First-principles data

According to r²SCAN, ScAs on top of Ge(111) has an interface energy per unit area of 0.373 J m⁻².